O interstitial in amorphous In-Ga-Zn-O (In:Ga:Zn = 3:1:1), site hosting a peroxo group at defect charge 0, one O having In neighbors at 2.23 and 2.26 Å, its partner In at 2.08 Å and Ga at 2.14 Å; HSE06 (relaxed in HSE06) (remark: a learned potential made the glass; not checked against measurements, and a related check on crystals missed; one site in one model); (0/-1) level's depth below the conduction band minimum: -0.24 eV; (-1/-2) level's depth below the conduction band minimum: 0.77 eV; (0/-2) level relative to the valence band maximum: 2.22 eV; (0/-1) level relative to the valence band maximum: 2.72 eV; (-1/-2) level relative to the valence band maximum: 1.71 eV
otherwise clean Si(001)-2×1 with one Ge atom at the nearest like top-layer site not bonded to the site, reaction BH2* → BH* + H* (decomposition of an adsorbed fragment; the group's H moves to a surface Si atom that is three or more bonds from its site, and its B atom bonds to a surface Si atom that is two bonds from its site) at the two atoms of one dimer (Si-BH2 and Si-H), surface cell area 2.36 nm²; transition-state theory on rev-vdW-DF2//r2SCAN+rVV10 (remark: r2SCAN+rVV10 missed its lab check on barriers; a bare dimer is flat rather than buckled in some state; a spin crossing wasn't calculated; a structure isn't fully relaxed; the surface rearranged as it relaxed); log k (base 10, s⁻¹), 400 °C: 0.4; log k (base 10, s⁻¹), 600 °C: 3.4; log k (base 10, s⁻¹), 800 °C: 5.3; log k (base 10, s⁻¹), 1000 °C: 6.6
single gas-phase pair of neutral Mg and Pt atoms, collision: head-on, energy: CM frame, electronic state: lowest found; scalar-relativistic Hartree-Fock (remark: not checked against measurements; lacks spin-orbit coupling, which matters here); distance of closest approach at 1 eV: 1.974 Å; distance of closest approach at 3 eV: 1.794 Å; distance of closest approach at 10 eV: 1.552 Å; distance of closest approach at 30 eV: 1.299 Å; distance of closest approach at 100 eV: 1.025 Å
underdense amorphous InGaZnO4 of density 4.75 g/cm³, Ga atom (bonded to 4 O; 3.33 Å from the defect) at interstitial H (charge -1; as a hydroxyl; nearest metals Ga at 2.4 Å, Zn at 2.7 Å, In at 2.7 Å, In at 2.9 Å and Ga at 2.9 Å); LAK on r2SCAN geometries (remark: such values missed their lab check; a learned potential made the glass; it may ionize in a larger cell; metals trap two of the electrons, and in HSE06 such forms are almost never as stable as charge +1); NQCC C_Q for Ga-71: -16.0 MHz
a-Si3N4 with 4.3 NH2/nm² and 4.3 NH/nm², O atom (in C9H10O2Ru; bonded to C, and to Si of the surface) of reacted RuCpEt(CO)2 (inserted into a surface Si-N bond), adsorbed at a surface density of 0.86 × 10¹⁴ per cm²; r2SCAN ΔSCF on r2SCAN+rVV10 geometries (remark: not checked against measurements; one small patch, and a learned potential made the glass; the surface is metastable, as it has a lower form; other products may be lower); core-level O 1s binding-energy shift (relative to O bonded to C in gaseous RuCpEt(CO)2): -2.78 eV; initial-state part of the O 1s shift (relative to O bonded to C in gaseous RuCpEt(CO)2): -1.77 eV; final-state (screening) part of the O 1s shift (relative to O bonded to C in gaseous RuCpEt(CO)2): -1.01 eV
a single Mo adatom on W(110) with Ta in a quarter of its top layer; RPBE (remark: not checked against measurements; the added element's arrangement is assumed); lowest hopping diffusion barrier: 1.326 eV
gas-phase ion-pair formation e⁻ + C5Me5 → C9H12⁺ (SMILES CC1=C(C)C(C)=C(C)[C]1) + CH3⁻ + e⁻, parent molecule: pentamethylcyclopentadienyl radical; CCSD(T)//ωB97X-D3(BJ) (remark: not checked against measurements; a ground state's spin is unsure); thermodynamic threshold (T = 0 K): 11.72 eV
wurtzite Al0.67Sc0.33N with Lu on 16.7% of the cation sites, stress-free, one quasi-random Al24Sc16Lu8N48 cell, uniform polarization reversal through the layered hexagonal structure; DFT-LDA (remark: not checked against measurements); energy barrier for polarization reversal: 30.4 meV per formula unit; energy difference between the reversed and initial states at fixed dopant positions: 0.5 meV per formula unit; switched charge density along c divided by two (P_s): 80.0 μC cm⁻²
Al2O3 on Al0.25Ga0.75N(0001), O atom (bonded to 3 Al at 1.76 to 1.86 Å; 2.9 Å from the defect's centre; 1.3 Å into the amorphous Al2O3 from the interface at the N face (000-1) of Al0.25Ga0.75N) at an O vacancy (charge 0; 3.9 Å into the amorphous Al2O3 from the interface at the N face (000-1) of Al0.25Ga0.75N) in a stack; HSE06 ΔSCF (remark: atoms' shifts narrowly missed their lab check; one small model of the interface; the glass has partly ordered); O 1s binding energy shift relative to the average inside the defect-free amorphous Al2O3: 0.24 eV
α-cristobalite SiO2(101) with 4.9 single silanols per nm², band of the O-H stretch of hydrogen-bonded OH bonded to Si (the higher in wavenumber of 2 such; one mode per cell) at the reacting site after the step O-H* + SiMe2(NMe2)2 → O-SiMe(NMe2)2* + CH4, 1.6 nm² cell; r2SCAN+rVV10 (remark: such values missed their lab check in r2SCAN+rVV10; the product may have lower forms); vibrational frequency in the harmonic approximation: 3590 1/cm; harmonic frequency of the deuterated isotopologue (D replacing H): 2616 1/cm
monoclinic HfO2 (P21/c), Mo on Hf's site, charge -1, spin 3/2, about C1 symmetry, nucleus: O with 2 Hf at 2.02 to 2.10 Å and 1 Mo at 2.11 Å, 2.11 Å from the atom with the most spin; PBEsol on HSE06 geometries; isotropic ¹⁷O HFCC: 2.52 MHz; ¹⁷O axial hyperfine parameter b with A∥ = a + 2b: 1.36 MHz; C_Q(¹⁷O): -2.03 MHz; ∫(ρ↑ − ρ↓) dV over the atom's Voronoi cell: 0.079 electrons
IrSi (Pnma), N(i) migration, in the direction of most rapid transport, [010]; r2SCAN + harmonic transition-state theory (remark: not checked against measurements; reaching this path from the most stable site may cost more); base-10 logarithm of the diffusivity D (m²/s) at 100 °C: -22.8; base-10 logarithm of the diffusivity D (m²/s) at 400 °C: -15.4; base-10 logarithm of the diffusivity D (m²/s) at 800 °C: -12.0; effective activation energy of diffusivity, −k_B d(ln D)/d(1/T), at 400 °C: 1.23 eV; log₁₀[D₀/(m² s⁻¹)] at 400 °C: -6.3
elementary step CH3N(CH)CH3* + O* → CH3N(C)CH3* + OH* on Ru(0001); RPBE//rev-vdW-DF2; E_TS − E_IS, with the reactants adsorbed separately as the initial state: 1.22 eV
cubic In2O3, diffusion of In-site Be via In vacancies, path: the lowest for long-range travel, charge -4; HSE06 hybrid DFT (remark: the pair may not be bound; not checked against measurements); barrier height for migration: 1.98 eV
clean Si(100)-p(2×2) with buckled dimers, one impact of a neutral 12 eV He atom, incident along the normal, aimed at a point 0.1 Å from the middle of the widest gap between the top atoms, on a line that passes 2.00 Å from Si 1.4 Å below the top and 0.10 Å from Si 2.7 Å below the top, slab at 0 K, depths below the host's highest atom, negative above it; r2SCAN molecular dynamics (remark: one trajectory, not a mean); E_k(projectile) at t = 0.5 fs: 11.93 eV; E_k(projectile) at t = 3.3 fs: 11.72 eV; E_k(projectile) at t = 6 fs: 10.79 eV; E_k(projectile) at t = 9 fs: 7.89 eV; E_k(projectile) at t = 13.5 fs: 0.25 eV; E_k(projectile) at t = 14.9 fs: 1.18 eV
MoO2I2 adsorbed on Mo(110) already carrying 10.7 H adatoms per square nanometre, 1.12 nm² surface supercell; rev-vdW-DF2 (remark: it may split as it lands); minimum Mo-Mo bond length between adsorbate and surface: 2.39 Å; shortest adsorbate-to-substrate I–Mo bond distance: 2.88 Å; shortest adsorbate-to-substrate O–Mo bond distance: 2.06 Å; longest intra-adsorbate Mo-I bond length: 2.93 Å; longest intra-adsorbate Mo-O bond length: 2.16 Å
S_ad on the (111) face of Cu, S at 2.0 at./nm², strongest binding site; r2SCAN+rVV10 on rescaled rev-vdW-DF2 geometries (remark: the same calculation in rev-vdW-DF2 missed its lab check on pure metals); energy of adsorption per S atom from H2S gas with release of H2 gas (negative for an exothermic process): -1.41 eV
wet-etch step in which aqueous F⁻ breaks the B-N bond of the SiBN cluster model B(OH)2-NHSiH3, with 3 extra explicit water molecules and 1 M etchant, via an associative route other than the lowest route identified; ωB97M-V/SMD//B3LYP-D4 (remark: this method missed its lab check); overall free-energy barrier ΔG‡ (25 °C, largest climb from the reactants or any earlier minimum): 80.1 kJ/mol
Ga-Zn-O in the amorphous phase (Ga:Zn at. ratio 2:1), O atom (bonded to 1 Ga and 2 Zn; 3.43 Å from the defect) at an O vacancy (charge +2; the missing O was bonded to 3 Ga; nearest metals Ga at 2.0 Å, Ga at 2.2 Å, Ga at 2.4 Å, Zn at 3.1 Å and Ga at 3.1 Å); LAK on r2SCAN geometries (remark: such values missed their lab check; a learned potential made the glass; the sign means little, as η is near 1); ¹⁷O C_Q: -3.26 MHz
[Pb(NH3)2(H2O)2]²⁺(aq) + NH3(aq) ⇌ [Pb(NH3)3(H2O)2]²⁺(aq); PBE0-D3(BJ)/SMD//B3LYP-D4 with 12 explicit outer waters (remark: the same calculation in ωB97M-V/SMD missed its lab check; the method's mean absolute error on like measurements is 2.2 log units); log10 of the complex formation constant at 25 °C: 2.5
reaction RuCp2* → Ru(Cp)* + (Cp)* on Ru/Si-terminated CsCl-type RuSi(110); RPBE//rev-vdW-DF2 (remark: this method puts whole depositions too far uphill); ΔE_rxn (species adsorbed separately): -0.01 eV
a-Al2O3 with an OH site density of 7.2 sites/nm², reaction O-[C4H12NSi]* + WCl5 → O-WCl4* + [C4H12NSi]Cl at a full inhibitor layer of bis(dimethylamino)dimethylsilane (bound by SiMe2(NMe2)2 + H* → SiC4H12N* + C2H7N; 1.8 per nm²), less one molecule per cell,, 1.11 nm² surface unit cell; r2SCAN+rVV10 (remark: an unconfirmed saddle; one patch of a glass that a learned potential made; other bonds change too; the slab has a lower form); Bader partial charge on the reacting O atom in the transition-state structure: -1.15 e; Bader partial charge on the reacting Si atom in the transition-state structure: 3.00 e; Bader partial charge on the reacting W atom in the transition-state structure: 2.40 e; Bader partial charge on the reacting Cl atom in the transition-state structure: -0.70 e
the reaction SiH3SiH2* → SiH3* + SiH2* on Co/Si-terminated CoSi2(110); rev-vdW-DF2 (remark: not checked against measurements; a bond is so stretched that an adsorbate may be little more than its pieces); ΔE_rxn (species adsorbed separately): -0.05 eV
W in place of one Rh atom 2.3 Å below the Al/Rh-terminated RhAl(110) surface; BEEF-vdW on rescaled rev-vdW-DF2 geometries (remark: the same calculation in rev-vdW-DF2 missed its lab check on pure metals); substitutional energy of W at the Rh site (μ_W and μ_Rh from the pure solids): 3.62 eV; segregation energy ΔE_seg referenced to a like site 4.3 Å beneath the surface (negative values favour this site): 0.24 eV
(2×1)-reconstructed Ge(001) with one substitutional P opposite the first atom in the same dimer and H coverage outside the active site, reaction Cl* + H* → HCl(g) (recombinative desorption) at neighbouring atoms of two dimers in one row (Ge-Cl and Ge-H), hydrogen-free phosphorus atom, 2.56 nm² lateral cell; HSE06-D3(BJ)//r2SCAN+rVV10 (remark: not checked against measurements); ΔE to the non-interacting products (reaction energy): 2.24 eV; reaction energy to the adsorbed products, before desorption: 1.83 eV; energy needed to release the adsorbed product into the gas phase: 0.41 eV
the gas-phase dissociation SiHF3⁺ → SiHF2 + F⁺; ωB97M-V//ωB97X-D3(BJ) (remark: not checked against measurements); energy of dissociation at 0 K: 11.54 eV
perovskite (SrTiO3)_4 containing 1 substitutional Zr at Ti positions, (111) film at -2% biaxial strain, space group P1, pseudocubic axes a ≤ b ≤ c, single domain at 0 K and fixed strain; GGA-PBEsol (remark: the same calculation in r2SCAN+rVV10 missed its lab check; for one orientation of the dopants; seems to include a switch that may be irreversible; the cell is polar, so this may be a frozen ferroelectric's response; r2SCAN+rVV10 missed a lab check of how strain shifts anatase's soft mode; omits the quantum motion that keeps real SrTiO3 non-polar); out-of-plane induced polarization at 1 MV/cm (softer sense): 18.75 μC cm⁻²; energy-storage density W at 1 MV/cm normal to the film in the softer sense: 4.91 J/cm³
Al2Ti (Cmmm), randomly located aluminum vacancy defects (V_Al), 6.2 defects per 100 lattice sites, i.e. 9% of the Al sublattice, static lattice, directionally averaged; r2SCAN + Kubo-Greenwood on PBEsol geometries (remark: not checked against measurements); residual electrical resistivity: 94.1 μΩ·cm; specific residual resistivity of the defects ρ_0/c: 15 μΩ cm per % of sites
polar Pca2₁ ZrO2 containing Mn on 3.12% of cation sites together with compensating O-site vacancies on 1.56% of O sites, zero pressure, single Zr31MnO63 SQS realization, uniform (no nucleation or domain walls) switching through the tetragonal phase; DFT-LDA (remark: the same calculation in r2SCAN+rVV10 missed its lab check; real films switch at far lower fields); E_c,int from the path's maximum slope, forward direction: 8.5 MV/cm; intrinsic E_c from the steepest slope of the path (backward): 7.1 MV/cm
the intermediate in the aqueous cleavage of the Si-N bond of Si(OH)3-NH2 (a cluster model of silicon nitride) by H2PO4⁻, 3 further explicit waters, etchant at 1 mol/L, associative path; at this point: adduct; ωB97M-V/SMD//B3LYP-D4; Wiberg bond index (WBI) for the Si-N bond to the departing group: 0.41; IAO charge on the central Si atom: 1.85 e; q_IAO(leaving N): -0.77 e
third transition state in the aqueous cleavage of the Si-O bond of SiF3-OGe(OH)3 (a cluster model of SiGe's oxide) by HF2⁻, 3 further explicit waters, etchant at 1 mol/L, associative path; at this point: Si-O breaks; ωB97M-V/SMD//B3LYP-D4; Wiberg bond index (WBI) for the Si-O bond to the departing group: 0.04; IAO charge on the central Si atom: 2.08 e; q_IAO(leaving O): -0.88 e
amorphous phase of In-Ga-Zn-O with 1:1:4 cation stoichiometry, Zn atom (neighbours O at 2.00, 2.02 and 2.03 Å; H at 1.64 Å; nearest metal Zn at 3.08 Å; 1.64 Å from the defect) at interstitial H (charge -1; as H on metal; nearest metals Zn at 1.6 Å, Zn at 1.8 Å, In at 2.9 Å, Zn at 3.0 Å and In at 3.3 Å); LAK on r2SCAN geometries (remark: such values missed their lab check; a learned potential made the glass; usually not the lowest form at this charge); ⁶⁷Zn quadrupole coupling constant (C_Q): 9.6 MHz; η (EFG): 0.79